First-principles data

| Formula | Theory | Remark | Shortest distance to an Fe atom at the most stable adsorption site [angstrom] | Adsorption height at the most stable site, measured from the clean surface's topmost atom [angstrom] | Bader charge at the most stable site [e] | abs(m_s) of the adatom from Hirshfeld partitioning, lowest-energy adsorption site [μB] |
|---|---|---|---|---|---|---|
| niobium adatom on iron (100) | RPBE | functionals disagree on its spin | 2.45 | 1.43 | 0.35 | 1.49 |